Computed values

adlayer of NiCp on Al-terminated NiAl(100), 1.0 nm² cell | rev-vdW-DF2 (remark: not checked against measurements) | mean energy of formation per adsorbate from Ni(s), CH₄(g) and H₂(g) at 1.0 per nm²: 3.52 eV | mean energy of formation per adsorbate from Ni(s), CH₄(g) and H₂(g) at 2.0 per nm²: 3.62 eV | mean energy of formation per adsorbate from Ni(s), CH₄(g) and H₂(g) at 3.0 per nm²: 3.73 eV | mean energy of formation per adsorbate from Ni(s), CH₄(g) and H₂(g) at 4.0 per nm²: 4.24 eV
an adlayer of atomic C on Rh(100), 1.16 nm² cell | optB88-vdW//rev-vdW-DF2 (remark: the surface itself rearranges) | E_f per adsorbate at 15.5 nm⁻² (average, referenced to CH₄(g) and H₂(g)): 1.55 eV
N-covered RuAl(110) surface with Al/Ru termination (atomic N adlayer), 1.01 nm² cell | r2SCAN+rVV10//rev-vdW-DF2 (remark: not checked against measurements; the surface itself rearranges; at best metastable in rev-vdW-DF2; may be far too high, as forms that rebuild the surface were set aside; the slab's lower magnetic state isn't used) | mean energy of formation per adsorbate from N₂(g) at 13.8 per nm²: -0.20 eV
adsorbed oxygen atoms on the Al/Cu-terminated η2-CuAl(001) surface, indexed with b < c < a, 1.23 nm² cell | RPBE//rev-vdW-DF2 (remark: not checked against measurements; lies above a mixture of thinner and denser layers in rev-vdW-DF2) | mean energy of formation per adsorbate from O₂(g) at 2.4 per nm²: -3.40 eV
layer of adsorbed NH₂ on Al-terminated D0₂₃-ZrAl₃(110), 1.47 nm² cell | RPBE//rev-vdW-DF2 (remark: not checked against measurements; the surface itself rearranges) | E_f per adsorbate at 10.2 nm⁻² (average, referenced to NH₃(g) and H₂(g)): -0.35 eV
C₂H₅ overlayer on the Al/Cu-terminated θ-CuAl₂(101) surface, 1.41 nm² cell | rev-vdW-DF2 (remark: not checked against measurements; the surface itself rearranges; may be far too high, as forms that rebuild the surface were set aside) | E_f per adsorbate at 8.5 nm⁻² (average, referenced to CH₄(g) and H₂(g)): 1.55 eV